Calculated properties

* hafnium(III) nitride (HfN) (Fm3̄m), migration of the antimony interstitial: optB86b-vdW on r2SCAN geometries (remark: not checked against measurements) 3D migration barrier 3.45 eV, formation energy of the highest transition state for Sb migration, referenced to bulk Sb 16.07 eV, ΔE (true interstitial − most stable form, on a host atom's site) 3.32 eV, Em for the direct interstitial mechanism, solute never residing on a host site 0.20 eV
* β-Ga2O3 (C2/m), Os on Ga's site, charge +2, spin 3/2, on the Ga site with 6 O at a mean 2.00 Å, about Cs symmetry, nucleus: O with 2 Ga at 1.90 to 2.06 Å and 1 Os at 1.92 Å, 1.92 Å from the atom with the most spin, mean of 2 alike: DFT-HSE06 oxygen-17 hyperfine interaction tensor eigenvalue closest to zero -4.15 MHz, ¹⁷O A-tensor eigenvalue of intermediate magnitude 5.13 MHz, ¹⁷O A-tensor eigenvalue of largest magnitude -16.9 MHz, core contribution to the ¹⁷O Fermi contact term 7.23 MHz
* gas-phase silylation Rh(hfac)(CO)2 + SiH2Cl2 → Rh(SiHCl2)(CO)2 + Hhfac, Hhfac: hexafluoroacetylacetone (enol), hfac: hexafluoroacetylacetonate: ωB97M-V//ωB97X-D3(BJ) (remark: not checked against measurements) 298 K enthalpy of the transition structure for elementary step 1 of 2 on the singlet PES relative to infinitely separated reactants 46.8 kJ/mol
* dissociative step O₂* → 2 O* on the Rh(211) slab precovered to 1.7 MeCp nm⁻², surface cell area 1.78 nm²: harmonic transition-state theory on rev-vdW-DF2 (remark: this method missed its lab check on clean surfaces' barriers; the layer has a lower arrangement that the search missed; counts from the reactant's rearranged layer; the top may be too high, as its layer is in a higher form than the reactant's) log10 of the reverse rate coefficient in s⁻¹ per surface site at 300 °C, for unit coverages of the reacting species -8.4
* fluorinated bixbyite In₂O₃(111) slab with 3.4 bridge-site F atoms per nm² of surface, Cl atom (bonded to In of the surface) of reacted HCl (split into Cl (on In) and H (on O)), at a coverage of 0.56/nm²: r2SCAN on r2SCAN+rVV10 geometries (remark: other products may be lower) ground-state q_Bader(Cl) -0.66 e, final-state Bader charge of Cl, including the core-hole charge 0.03 e, core-hole-induced increase in the adsorbate's Bader electron count (overestimates CT) 0.32
* monoclinic hafnium(IV) oxide (P2₁/c), Ta_Hf-C_O, charge -2, spin 1/2, on the O site with 4 Hf at a mean 2.20 Å, about C1 symmetry, nucleus: Ta with 1 C at 2.03 Å and 6 O at 2.08 to 2.28 Å, part of the defect and with the most spin: PBEsol on HSE06 geometries (remark: transition-metal guests' couplings missed their lab check; the orbital term is left out, and may be large; the isotropic part lacks core polarization) A_dip(¹⁸¹Ta) (A∥ = A_iso + 2A_dip) -44.3 MHz
* (Ge, Ce):Hf₀.₅Zr₀.₅O₂, antipolar orthorhombic Pbca, Ge/(all cations) = 3.12%, Ce/(all cations) = 3.12%, σ = 0, single SQS configuration, Hf₁₅Zr₁₅GeCeO₆₄: r2SCAN+rVV10 (remark: not checked against measurements) relative energy (polar Pca2_1 phase = 0) 0.6 meV per formula unit
* initially adsorbate-free Al(110) slab with F added at an areal density of 1.1 nm⁻², recoil ejection of F from the surface, outermost F coordinated to 1 Al of the surface, one run after a 6.581 eV kick straight out along the normal, lateral cell area 0.90 nm², 0 K: r2SCAN molecular dynamics (remark: the fragment may still share charge with the slab where its flight was stopped) upward displacement of the F atom at 74.97 fs 3.56 angstrom
* GeSe in non-crystalline form, reaction Ge-Se + H2 → Ge-H + H-Se of one molecule with one Ge-Se bond, scissile bond of 2.4 Å chosen to give a low-energy product, attacked Ge center 4-fold coordinated by Se, departing Se 2-fold by Ge with a bond angle of 94°: PBE0-D3(BJ) on r2SCAN+rVV10 geometries (remark: barely checked against measurements; a learned potential made the glass; probably about 0.2 eV too low, to judge by coupled cluster on molecules) transition-state energy relative to the gas-phase molecule and pristine glass 1.84 eV, energy barrier relative to the most stable pre-reaction complex at the bond 1.75 eV
* aqueous conversion of [Bi(H2PO4)2(H2O)4]⁺ (distorted pentagonal pyramidal, singlet, ligand bound by 2 phosphoryl O, protonated at phosphoryl O ×4) to [Bi(H2PO4)2(H2O)5]⁺ (pentagonal bipyramidal, singlet, ligand bound by 2 phosphoryl O, protonated at phosphoryl O ×4), balanced by liquid water; ligand, in any protonation state: phosphate: r2SCAN-D4/SMD//B3LYP-D4 with no outer waters (remark: not checked against measurements) standard free energy change ΔG° at 25 °C 10.7 kJ/mol
* amorphous In-Zn oxide (In:Zn = 1:2), O atom (bonded to 1 In and 3 Zn; 3.40 Å from the defect) at an O vacancy (charge +2; the missing O was bonded to 1 In and 3 Zn; nearest metals Zn at 2.5 Å, In at 2.8 Å, Zn at 2.9 Å, Zn at 3.0 Å and Zn at 3.1 Å): DFT-r2SCAN (remark: not checked against measurements; a learned potential made the glass; without the cell's charged background, about 0.2 eV higher per unit of positive charge; with the core hole its sign may differ) initial-state ΔBE(O 1s) vs. the O mean in the defect-free film -0.13 eV, defect-induced initial-state shift in the O 1s binding energy of the same atom -0.07 eV
* GeSe₂ in non-crystalline form, one NH3 molecule, deepest energy well in a single cell, centered 1.65 Å from the closest atom of the undisturbed matrix, with a closest contact of 2.00 Å between N and Ge: r2SCAN+rVV10 (remark: not checked against measurements; a learned potential made the glass; bonds of the glass change) solution energy (relative to the free gas, negative if bound) -0.61 eV, change in zero-point energy on dissolution 0.12 eV